DFT results

We ran r²SCAN+rVV10 on hexagonal BeO(11-20) on a trigonal BeF$_{2}$(10-11) substrate and found that its W$_{sep}$ is 0.632 J/m2, its minimum distance across the interface d$_{min}$ is 1.66 Å and its interface dipole barrier is 0.344 eV. We ran r²SCAN+rVV10 on monoclinic SrGa$_{4}$O$_{7}$(100) on a monoclinic SrAl$_{4}$O$_{7}$(100) substrate and found that its W$_{sep}$ is 2.68 J/m2, its minimum distance across the interface d$_{min}$ is 1.74 Å and its interface dipole barrier is -0.114 eV. When hexagonal Mg(10-10) on an AlB2-type ThNi$_{2}$(10-11) substrate is calculated with r²SCAN+rVV10, the W$_{sep}$ is 2.24 J/m2, the minimum distance across the interface d$_{min}$ is 2.51 Å and the CPD is 0.290 eV. We ran r²SCAN+rVV10 on Fm-3m Cu(111) on R-3m SrSn2As2(0001) and found that its W$_{sep}$ is 1.36 J/m2, its minimum distance across the interface d$_{min}$ is 2.71 Å and its CPD is 1.29 eV. We ran r²SCAN+rVV10 on cubic LaSb(100) on a tetragonal PdHg(101) substrate and found that its W$_{sep}$ is 1.48 J/m2, its minimum distance across the interface d$_{min}$ is 2.67 Å and its CPD is -0.841 eV. When Pm-3m LaAlO3(110) on I-42d CuGaSe2(110) is calculated with r²SCAN+rVV10, the W$_{sep}$ is 1.35 J/m2, the minimum distance across the interface d$_{min}$ is 1.88 Å and the interface dipole barrier is -1.61 eV. We ran r²SCAN+rVV10 on tetragonal Sn(100) on a hexagonal V$_{2}$AlC(0001) substrate, coincidence cell 4 and found that its W$_{sep}$ is 3.49 J/m2, its minimum distance across the interface d$_{min}$ is 2.64 Å and its CPD is -0.594 eV. We ran r²SCAN+rVV10 on Rh(111)/ilmenite-structured ZnTiO$_{3}$(10−14) (remark: this method failed a lab check: a work of adhesion's change between two substrates) and found that its W$_{sep}$ is 1.36 J/m2, its adhesion energy W$_{ad}$ (capped at twice the metal's surface energy) is 1.36 J/m2 and its Young's contact angle is 119 degrees. We ran r²SCAN+rVV10 on rhombohedral RbErO$_{2}$(10-14) on a rhombohedral GeTe(11-20) substrate, coincidence cell 2 and found that its W$_{sep}$ is 0.690 J/m2, its minimum distance across the interface d$_{min}$ is 1.78 Å and its interface dipole barrier is -2.39 eV. We ran r²SCAN+rVV10 on monoclinic InTaO$_{4}$(010) on an orthorhombic KO(111) substrate and found that its W$_{sep}$ is 0.554 J/m2, its minimum distance across the interface d$_{min}$ is 2.14 Å and its interface dipole barrier is 1.83 eV. When I4/mmm Ba2ZrO4(110) on P-3m1 CaCd2Sb2(01-11), fit 2 is calculated with r²SCAN+rVV10, the W$_{sep}$ is 0.723 J/m2, the minimum distance across the interface d$_{min}$ is 2.13 Å and the interface dipole barrier is -1.37 eV. We ran r²SCAN+rVV10 on cubic LaTe(100) on a matlockite-type PbBrF(001) substrate (remark: this method failed a lab check: work of separation) and found that its W$_{sep}$ is 0.435 J/m2. We ran r²SCAN+rVV10 on tetragonal BaNb$_{4}$O$_{6}$(001) on a tetragonal LaOCl(001) substrate (remark: this method failed a lab check: work of separation) and found that its W$_{sep}$ is 0.696 J/m2. When hexagonal MoS$_{2}$(0001) on a PbFCl-type NdOCl(001) substrate is calculated with r²SCAN+rVV10, the W$_{sep}$ is 0.252 J/m2, the minimum distance across the interface d$_{min}$ is 3.45 Å and the interface dipole barrier is -0.0386 eV. When cubic IrP$_{3}$(110) on a cubic Si(100) substrate, coincidence cell 3 is calculated with r²SCAN+rVV10, the W$_{sep}$ is 2.58 J/m2, the minimum distance across the interface d$_{min}$ is 2.21 Å and the interface dipole barrier is -0.212 eV. We ran r²SCAN+rVV10 on tetragonal CrO$_{2}$(110) on a cubic CaSe(100) substrate, coincidence cell 2 (remark: this method failed a lab check: work of separation) and found that its W$_{sep}$ is 0.793 J/m2. We ran r²SCAN+rVV10 on hexagonal Zr(0001) on an orthorhombic YGe(111) substrate and found that its W$_{sep}$ is 2.68 J/m2, its minimum distance across the interface d$_{min}$ is 2.79 Å and its CPD is 0.616 eV. When P42/mnm V8N(100) on P213 CoSi(100) is calculated with r²SCAN+rVV10, the W$_{sep}$ is 5.03 J/m2, the minimum distance across the interface d$_{min}$ is 2.25 Å and the CPD is 0.268 eV. When fcc Al(111) on a tetragonal Nb$_{21}$S$_{8}$(110) substrate is calculated with r²SCAN+rVV10, the W$_{sep}$ is 3.78 J/m2, the minimum distance across the interface d$_{min}$ is 2.63 Å and the CPD is 0.442 eV. We ran r²SCAN+rVV10 on trigonal TiS$_{2}$(0001) on an orthorhombic CaNb$_{2}$O$_{4}$(010) substrate and found that its W$_{sep}$ is 1.51 J/m2, its minimum distance across the interface d$_{min}$ is 2.72 Å and its interface dipole barrier is 3.46 eV. We ran r²SCAN+rVV10 on F-43m LiZnP(110) on I-42d CuInS2(110) and found that its W$_{sep}$ is 1.42 J/m2, its minimum distance across the interface d$_{min}$ is 2.29 Å and its interface dipole barrier is -0.817 eV. We ran r²SCAN+rVV10 on bcc Na(110) on a fcc Pd(111) substrate, coincidence cell 2 and found that its W$_{sep}$ is 1.90 J/m2, its minimum distance across the interface d$_{min}$ is 2.64 Å and its CPD is -2.38 eV. When fcc Al(111) on a hexagonal MnTe(0001) substrate, coincidence cell 2 is calculated with r²SCAN+rVV10 (remark: this method failed a lab check: work of separation), the W$_{sep}$ is 0.468 J/m2. When tetragonal PrOI(001) on a rhombohedral RbNdS$_{2}$(10-11) substrate, coincidence cell 2 is calculated with r²SCAN+rVV10, the W$_{sep}$ is 0.166 J/m2, the minimum distance across the interface d$_{min}$ is 3.50 Å and the interface dipole barrier is 0.409 eV.